Relaxed structures from a DFT study of Zr(CH3)I3 adsorbed on Al-terminated D023-ZrAl3(110)

They can include metastable forms and reference structures, such as a clean host or a free molecule. Learned potentials proposed many of the starting structures, and made any amorphous part.

A slab (Al66CH3I3Zr19), relaxed in rev-vdW-DF2 with the first 48 atoms held:
92
Lattice="12.1265 0 0 -0.2084 12.1247 0 0 0 25" pbc="T T F"
Al 6.063 0 6
Al 0.993 1.01 6
Al 8.05 2.021 6
Al 2.979 3.031 6
Al 10.036 4.042 6
Al 4.966 5.052 6
Al -0.104 6.062 6
Al 6.952 7.073 6
Al 1.882 8.083 6
Al 8.938 9.094 6
Al 3.869 10.104 6
Al 10.925 11.114 6
Al 3.529 0.505 7.417
Zr 10.662 1.439 7.417
Zr 5.437 2.602 7.417
Al 0.444 3.537 7.417
Al 7.502 4.546 7.417
Zr 2.508 5.481 7.417
Zr 9.41 6.644 7.417
Al 4.416 7.579 7.417
Al 11.474 8.588 7.417
Zr 6.481 9.523 7.417
Zr 1.256 10.685 7.417
Al 8.389 11.62 7.417
Al 6.063 0 8.834
Al 0.993 1.01 8.834
Al 8.05 2.021 8.834
Al 2.979 3.031 8.834
Al 10.036 4.042 8.834
Al 4.966 5.052 8.834
Al -0.104 6.062 8.834
Al 6.952 7.073 8.834
Al 1.882 8.083 8.834
Al 8.938 9.094 8.834
Al 3.869 10.104 8.834
Al 10.925 11.114 8.834
Zr 3.451 0.581 10.25
Al 10.584 1.516 10.25
Al 5.515 2.525 10.25
Zr 0.522 3.46 10.25
Zr 7.423 4.623 10.25
Al 2.43 5.558 10.25
Al 9.488 6.567 10.25
Zr 4.495 7.502 10.25
Zr 11.396 8.665 10.25
Al 6.403 9.599 10.25
Al 1.334 10.608 10.25
Zr 8.467 11.543 10.25
Al 8.041 2.025 11.559
Al 10.041 4.04 11.579
Al 12.02 6.058 11.632
Al 1.876 8.089 11.558
Al 3.87 10.106 11.579
Al 5.85 12.123 11.581
Al 1.009 1.034 11.721
Al 2.954 3.02 11.725
Al 4.956 5.049 11.681
Al 6.943 7.055 11.709
Al 8.954 9.099 11.697
Al 10.93 11.119 11.67
Zr 10.64 1.455 13.027
Zr 5.436 2.586 13.043
Zr 2.482 5.511 13.048
Zr 6.469 9.535 13.032
Zr 1.274 10.685 13.037
Zr 9.429 6.614 13.113
Al 11.425 8.653 13.339
Al 3.451 0.581 13.432
Al 0.463 3.525 13.401
Al 7.414 4.601 13.381
Al 4.499 7.51 13.399
Al 8.461 11.544 13.391
Al 8.022 1.982 14.196
Al 1.93 8.117 14.188
Al 3.883 10.111 14.232
Al 5.851 12.111 14.233
Al 10.007 3.969 14.302
Al -0.063 6.113 14.449
Al 10.954 11.144 14.448
Al 0.984 1.05 14.546
Al 4.924 5.027 14.465
Al 8.893 9.096 14.528
Al 2.934 3.038 14.551
Al 6.954 7.126 14.58
Zr 9.686 6.464 16.115
C -0.039 6.374 16.607
H 0.684 5.547 16.718
H 0.504 7.324 16.729
I 9.807 3.749 17.121
I 9.874 9.189 17.168
I 6.943 6.504 17.262
H 11.463 6.267 17.531

A slab (Al66CH3I3Zr19), relaxed in rev-vdW-DF2 with the first 48 atoms held:
92
Lattice="12.1265 0 0 -0.2084 12.1247 0 0 0 25" pbc="T T F"
Al 6.063 0 6
Al 0.993 1.01 6
Al 8.05 2.021 6
Al 2.979 3.031 6
Al 10.036 4.042 6
Al 4.966 5.052 6
Al -0.104 6.062 6
Al 6.952 7.073 6
Al 1.882 8.083 6
Al 8.938 9.094 6
Al 3.869 10.104 6
Al 10.925 11.114 6
Al 3.529 0.505 7.417
Zr 10.662 1.439 7.417
Zr 5.437 2.602 7.417
Al 0.444 3.537 7.417
Al 7.502 4.546 7.417
Zr 2.508 5.481 7.417
Zr 9.41 6.644 7.417
Al 4.416 7.579 7.417
Al 11.474 8.588 7.417
Zr 6.481 9.523 7.417
Zr 1.256 10.685 7.417
Al 8.389 11.62 7.417
Al 6.063 0 8.834
Al 0.993 1.01 8.834
Al 8.05 2.021 8.834
Al 2.979 3.031 8.834
Al 10.036 4.042 8.834
Al 4.966 5.052 8.834
Al -0.104 6.062 8.834
Al 6.952 7.073 8.834
Al 1.882 8.083 8.834
Al 8.938 9.094 8.834
Al 3.869 10.104 8.834
Al 10.925 11.114 8.834
Zr 3.451 0.581 10.25
Al 10.584 1.516 10.25
Al 5.515 2.525 10.25
Zr 0.522 3.46 10.25
Zr 7.423 4.623 10.25
Al 2.43 5.558 10.25
Al 9.488 6.567 10.25
Zr 4.495 7.502 10.25
Zr 11.396 8.665 10.25
Al 6.403 9.599 10.25
Al 1.334 10.608 10.25
Zr 8.467 11.543 10.25
Al 6.079 0.005 11.614
Al 8.053 2.026 11.562
Al 10.04 4.037 11.592
Al -0.105 6.057 11.587
Al 1.875 8.083 11.555
Al 3.863 10.099 11.604
Al 1.002 1.017 11.707
Al 2.981 3.029 11.693
Al 4.984 5.057 11.703
Al 6.941 7.06 11.717
Al 8.95 9.104 11.716
Al 10.921 11.1 11.705
Zr 5.448 2.593 13.048
Zr 2.516 5.469 13.042
Zr 9.424 6.625 13.046
Zr 6.47 9.529 13.029
Zr 1.262 10.678 13.042
Zr 10.692 1.425 13.072
Al 3.498 0.531 13.199
Al 0.539 3.445 13.442
Al 7.44 4.608 13.422
Al 4.474 7.525 13.403
Al 11.406 8.647 13.416
Al 8.434 11.565 13.387
Al 8.08 2.035 14.207
Al 10.055 4.033 14.247
Al -0.096 6.048 14.24
Al 1.868 8.058 14.194
Al 3.893 10.073 14.318
Al 5.874 12.102 14.354
Al 4.984 5.079 14.52
Al 6.947 7.077 14.528
Al 8.928 9.1 14.525
Al 10.877 11.085 14.503
Al 3.005 3.089 14.599
Al 1.007 0.978 14.711
Zr 3.493 0.594 16.047
C 1.134 0.595 16.831
H 0.442 11.739 16.941
H 0.373 1.384 16.978
I 6.286 0.475 17.095
I 3.131 9.966 17.067
I 3.406 3.186 17.417
H 1.782 0.729 17.724

A slab (Al66CH3I3Zr19), relaxed in rev-vdW-DF2 with the first 48 atoms held:
92
Lattice="12.1265 0 0 -0.2084 12.1247 0 0 0 25" pbc="T T F"
Al 6.063 0 6
Al 0.993 1.01 6
Al 8.05 2.021 6
Al 2.979 3.031 6
Al 10.036 4.042 6
Al 4.966 5.052 6
Al -0.104 6.062 6
Al 6.952 7.073 6
Al 1.882 8.083 6
Al 8.938 9.094 6
Al 3.869 10.104 6
Al 10.925 11.114 6
Al 3.529 0.505 7.417
Zr 10.662 1.439 7.417
Zr 5.437 2.602 7.417
Al 0.444 3.537 7.417
Al 7.502 4.546 7.417
Zr 2.508 5.481 7.417
Zr 9.41 6.644 7.417
Al 4.416 7.579 7.417
Al 11.474 8.588 7.417
Zr 6.481 9.523 7.417
Zr 1.256 10.685 7.417
Al 8.389 11.62 7.417
Al 6.063 0 8.834
Al 0.993 1.01 8.834
Al 8.05 2.021 8.834
Al 2.979 3.031 8.834
Al 10.036 4.042 8.834
Al 4.966 5.052 8.834
Al -0.104 6.062 8.834
Al 6.952 7.073 8.834
Al 1.882 8.083 8.834
Al 8.938 9.094 8.834
Al 3.869 10.104 8.834
Al 10.925 11.114 8.834
Zr 3.451 0.581 10.25
Al 10.584 1.516 10.25
Al 5.515 2.525 10.25
Zr 0.522 3.46 10.25
Zr 7.423 4.623 10.25
Al 2.43 5.558 10.25
Al 9.488 6.567 10.25
Zr 4.495 7.502 10.25
Zr 11.396 8.665 10.25
Al 6.403 9.599 10.25
Al 1.334 10.608 10.25
Zr 8.467 11.543 10.25
Al 8.043 2.026 11.56
Al 10.041 4.046 11.602
Al 12.02 6.06 11.586
Al 1.876 8.091 11.556
Al 3.871 10.107 11.582
Al 5.85 12.121 11.58
Al 1.008 1.034 11.72
Al 2.957 3.016 11.72
Al 4.96 5.049 11.674
Al 6.948 7.062 11.692
Al 8.962 9.109 11.728
Al 10.928 11.121 11.683
Zr 10.638 1.462 13.034
Zr 5.439 2.583 13.039
Zr 2.482 5.504 13.03
Zr 6.476 9.534 13.033
Zr 1.276 10.685 13.039
Zr 9.423 6.626 13.121
Al 3.456 0.579 13.427
Al 0.47 3.51 13.419
Al 7.416 4.6 13.366
Al 4.48 7.518 13.374
Al 11.419 8.668 13.36
Al 8.475 11.521 13.45
Al 8.024 1.986 14.198
Al 1.912 8.113 14.201
Al 3.888 10.109 14.233
Al 5.859 12.109 14.231
Al -0.056 6.1 14.308
Al 10.009 3.997 14.351
Al 4.918 5.03 14.449
Al 0.992 1.05 14.544
Al 2.947 3.037 14.547
Al 6.915 7.123 14.518
Al 10.963 11.159 14.458
Al 8.921 9.064 14.684
Zr 9.516 6.595 16.143
C 9.283 8.992 16.795
H 10.229 9.522 16.979
H 8.446 9.696 16.965
I 9.752 3.852 17.139
I 0.083 6.926 17.101
I 6.774 6.468 17.213
H 9.16 8.291 17.659

A slab (Al66CH3I3Zr19), relaxed in rev-vdW-DF2 with the first 48 atoms held:
92
Lattice="12.1265 0 0 -0.2084 12.1247 0 0 0 25" pbc="T T F"
Al 6.063 0 6
Al 0.993 1.01 6
Al 8.05 2.021 6
Al 2.979 3.031 6
Al 10.036 4.042 6
Al 4.966 5.052 6
Al -0.104 6.062 6
Al 6.952 7.073 6
Al 1.882 8.083 6
Al 8.938 9.094 6
Al 3.869 10.104 6
Al 10.925 11.114 6
Al 3.529 0.505 7.417
Zr 10.662 1.439 7.417
Zr 5.437 2.602 7.417
Al 0.444 3.537 7.417
Al 7.502 4.546 7.417
Zr 2.508 5.481 7.417
Zr 9.41 6.644 7.417
Al 4.416 7.579 7.417
Al 11.474 8.588 7.417
Zr 6.481 9.523 7.417
Zr 1.256 10.685 7.417
Al 8.389 11.62 7.417
Al 6.063 0 8.834
Al 0.993 1.01 8.834
Al 8.05 2.021 8.834
Al 2.979 3.031 8.834
Al 10.036 4.042 8.834
Al 4.966 5.052 8.834
Al -0.104 6.062 8.834
Al 6.952 7.073 8.834
Al 1.882 8.083 8.834
Al 8.938 9.094 8.834
Al 3.869 10.104 8.834
Al 10.925 11.114 8.834
Zr 3.451 0.581 10.25
Al 10.584 1.516 10.25
Al 5.515 2.525 10.25
Zr 0.522 3.46 10.25
Zr 7.423 4.623 10.25
Al 2.43 5.558 10.25
Al 9.488 6.567 10.25
Zr 4.495 7.502 10.25
Zr 11.396 8.665 10.25
Al 6.403 9.599 10.25
Al 1.334 10.608 10.25
Zr 8.467 11.543 10.25
Al 6.057 0.007 11.557
Al 8.052 2.024 11.582
Al 10.031 4.037 11.581
Al 12.016 6.067 11.56
Al 1.887 8.087 11.602
Al 3.867 10.101 11.588
Al 1.016 1.025 11.727
Al 2.983 3.038 11.683
Al 4.98 5.075 11.721
Al 6.93 7.058 11.721
Al 8.932 9.09 11.675
Al 10.92 11.104 11.692
Zr 10.657 1.45 13.034
Zr 5.457 2.601 13.039
Zr 2.484 5.504 13.036
Zr 9.412 6.624 13.039
Zr 6.455 9.546 13.032
Zr 1.269 10.667 13.121
Al 3.475 0.583 13.359
Al 0.528 3.438 13.447
Al 7.429 4.62 13.427
Al 4.443 7.552 13.415
Al 11.39 8.64 13.366
Al 8.454 11.558 13.373
Al 6.094 0.029 14.201
Al 8.069 2.025 14.234
Al 10.039 4.025 14.232
Al 11.997 6.028 14.199
Al 3.916 10.142 14.312
Al 1.855 8.04 14.352
Al 8.893 9.07 14.449
Al 3.017 3.075 14.457
Al 4.964 5.091 14.545
Al 6.92 7.077 14.547
Al 10.888 11.162 14.517
Al 0.975 0.981 14.682
Zr 1.363 10.641 16.143
C 1.34 0.912 16.791
H 2.287 1.437 16.974
H 0.507 1.619 16.959
I 1.59 7.896 17.139
I 4.056 10.969 17.104
I 10.747 10.521 17.218
H 1.211 0.212 17.655

A slab (Al66CH3I3Zr19), relaxed in rev-vdW-DF2 with the first 48 atoms held:
92
Lattice="12.1265 0 0 -0.2084 12.1247 0 0 0 25" pbc="T T F"
Al 6.063 0 6
Al 0.993 1.01 6
Al 8.05 2.021 6
Al 2.979 3.031 6
Al 10.036 4.042 6
Al 4.966 5.052 6
Al -0.104 6.062 6
Al 6.952 7.073 6
Al 1.882 8.083 6
Al 8.938 9.094 6
Al 3.869 10.104 6
Al 10.925 11.114 6
Al 3.529 0.505 7.417
Zr 10.662 1.439 7.417
Zr 5.437 2.602 7.417
Al 0.444 3.537 7.417
Al 7.502 4.546 7.417
Zr 2.508 5.481 7.417
Zr 9.41 6.644 7.417
Al 4.416 7.579 7.417
Al 11.474 8.588 7.417
Zr 6.481 9.523 7.417
Zr 1.256 10.685 7.417
Al 8.389 11.62 7.417
Al 6.063 0 8.834
Al 0.993 1.01 8.834
Al 8.05 2.021 8.834
Al 2.979 3.031 8.834
Al 10.036 4.042 8.834
Al 4.966 5.052 8.834
Al -0.104 6.062 8.834
Al 6.952 7.073 8.834
Al 1.882 8.083 8.834
Al 8.938 9.094 8.834
Al 3.869 10.104 8.834
Al 10.925 11.114 8.834
Zr 3.451 0.581 10.25
Al 10.584 1.516 10.25
Al 5.515 2.525 10.25
Zr 0.522 3.46 10.25
Zr 7.423 4.623 10.25
Al 2.43 5.558 10.25
Al 9.488 6.567 10.25
Zr 4.495 7.502 10.25
Zr 11.396 8.665 10.25
Al 6.403 9.599 10.25
Al 1.334 10.608 10.25
Zr 8.467 11.543 10.25
Al 6.057 0 11.588
Al 8.047 2.011 11.559
Al 10.019 4.035 11.646
Al -0.101 6.072 11.596
Al 1.888 8.085 11.555
Al 3.868 10.107 11.588
Al 0.996 1.02 11.701
Al 2.969 3.025 11.705
Al 4.969 5.067 11.708
Al 6.942 7.059 11.719
Al 8.95 9.104 11.718
Al 10.91 11.109 11.7
Zr 10.649 1.443 13.037
Zr 9.421 6.634 13.032
Zr 6.465 9.535 13.047
Zr 5.412 2.612 13.057
Zr 2.499 5.484 13.051
Zr 1.244 10.71 13.055
Al 0.43 3.542 13.179
Al 3.443 0.59 13.436
Al 7.468 4.592 13.42
Al 4.484 7.512 13.427
Al 11.412 8.65 13.393
Al 8.454 11.548 13.421
Al 6.044 0.005 14.242
Al 8.016 1.994 14.184
Al 1.899 8.112 14.194
Al 3.861 10.118 14.242
Al 12.002 6.126 14.307
Al 10.05 4.043 14.444
Al 4.994 5.068 14.528
Al 6.962 7.062 14.53
Al 8.944 9.084 14.531
Al 10.912 11.088 14.53
Al 0.972 0.998 14.61
Al 2.983 3.052 14.66
Zr 0.371 3.558 16.033
C 10.068 3.749 16.578
H 9.264 4.512 16.571
H 9.614 2.771 16.786
I 0.378 6.328 17.083
I 0 0.994 17.358
I 3.019 3.423 17.412
H 10.64 4.047 17.484
